Simulation summary

## CaPt4Ag in F-43m
PBEsol results
enthalpy of formation: -0.5 eV atom⁻¹

## LaRh6Ge4 in P-6m2
PBEsol results
enthalpy of formation: -0.8 eV atom⁻¹

## ZrTa2SiC4 in P3m1
PET-MAD-S 1.6 (machine-learned potential) results
enthalpy of formation: -0.2 eV atom⁻¹

## CoNi5In2 in I4/mmm
AM05 results
enthalpy of formation: 0.0 eV atom⁻¹

## Rb4AuI2Cl in P-1
HSE06 results
enthalpy of formation: -1.4 eV atom⁻¹

## Sn5Hg2Se3Te4 in Imm2
PET-OMAD-S (machine-learned potential) results
enthalpy of formation: -0.3 eV atom⁻¹

## InAl2B5N8 in P3m1
r²SCAN+D3(BJ) results
remark: doubtful
enthalpy of formation: -0.3 eV atom⁻¹

## Y2WMoSn2C in Cm
SOGGA results
remark: doubtful: it includes the strain energy of another functional's geometry
enthalpy of formation: -0.4 eV atom⁻¹

## MoIrCo6 in P4/mmm
LDA results
remark: doubtful: it includes the strain energy of another functional's geometry
enthalpy of formation: 0.0 eV atom⁻¹

## CsTcI6 in R-3m
PET-MAD-S 1.6 (machine-learned potential) results
enthalpy of formation: -0.6 eV atom⁻¹

## Sr4PbSe5 in I4/mmm
LAK results
remark: doubtful: it includes the strain energy of another functional's geometry
enthalpy of formation: -2.0 eV atom⁻¹

## Pd4Te3SeI8 in Cm
MACE-MPA-0+D3(BJ) (machine-learned potential) results
enthalpy of formation: -0.5 eV atom⁻¹

## La2Si2O7 in C2/m
vdW-DF-cx results
remark: doubtful: it includes the strain energy of another functional's geometry
enthalpy of formation: -3.2 eV atom⁻¹

## Ru2RhNiAl4 in P4mm
r²SCAN+rVV10 results
enthalpy of formation: -0.8 eV atom⁻¹

## Cd8SSe7 in P3m1
mBEEF results
remark: doubtful: it includes the strain energy of another functional's geometry
enthalpy of formation: -0.7 eV atom⁻¹

## C14H14N4O6 in P-1
r2SCAN results
remark: doubtful: it includes the strain energy of another functional's geometry
enthalpy of formation: -0.4 eV atom⁻¹

## Zr2TaTe6 in C2/m
rev-vdW-DF2 results
enthalpy of formation: -0.7 eV atom⁻¹

## Cs2VBr4I2 in I4/mmm
PBEsol results
enthalpy of formation: -1.3 eV atom⁻¹

## NiAgPd3Al in P-6m2
PBEsol results
enthalpy of formation: -0.2 eV atom⁻¹

## NaCl-type HgSe
PBEsol results
enthalpy of formation: -0.1 eV atom⁻¹
observed: HgSe (α, F-43m): formation enthalpy -57 kJ/mol (298.15 K, evaluated from vapour pressure, emf and solubility data)

## CaLa2O4 in Fd-3m
r2SCAN results
enthalpy of formation: -3.5 eV atom⁻¹

## Mo5Ni2 in C2/m
PET-OMat-S (machine-learned potential) results
enthalpy of formation: 0.2 eV atom⁻¹

## ZnSnBi2 in Pmmn
HSE06 results
remark: doubtful: it includes the strain energy of another functional's geometry
enthalpy of formation: 0.1 eV atom⁻¹

## CaLaCo2Si4 in Amm2
HSE06 results
enthalpy of formation: -0.5 eV atom⁻¹

## Zn2As2O7 in P-1
LDA results
remark: doubtful: it includes the strain energy of another functional's geometry
enthalpy of formation: -1.5 eV atom⁻¹

## Nb3InC in Cmcm
PBEsol results
enthalpy of formation: -0.4 eV atom⁻¹

## Pb4SiGe3 in R3m
SCAN results
enthalpy of formation: 0.3 eV atom⁻¹

## Sn5Se5S in Cm
PET-OMAD-S (machine-learned potential) results
enthalpy of formation: -0.4 eV atom⁻¹

## CoCrF6 in R-3
RPA@r²SCAN results
enthalpy of formation: -2.4 eV atom⁻¹

## Ni6Al5Si in Cmmm
MACE-MPA-0 (machine-learned potential) results
enthalpy of formation: -0.6 eV atom⁻¹

## Ca2BiTaO6 in Amm2
MACE-MPA-0 (machine-learned potential) results
enthalpy of formation: -2.6 eV atom⁻¹

## CePdSi in P63/mmc
SevenNet-0 (machine-learned potential) results
enthalpy of formation: -0.9 eV atom⁻¹